compound, symmetry, system, functional, remark, result
Bi2SrO4, C2/m, "O vacancy defect (VO), Wyckoff 4i, at 0.33 0 0.58 in direct coordinates", r2SCAN+rVV10 with HSE06 band edges, further charges may be stable, transition level ε(2+/+) measured from the VBM 2.24 eV; transition level ε(2+/+) measured down from the CBM 1.49 eV; transition level ε(+/0) measured from the VBM 2.25 eV; transition level ε(+/0) measured down from the CBM 1.48 eV
alpha-quartz SiO2, -, N on the O site complexed with Li in an interstitial position (N_{O}–Li_{i}), DFT-HSE06, -, total magnetization for charge state q = +1 1 μB; total magnetization for charge state q = 0 0 μB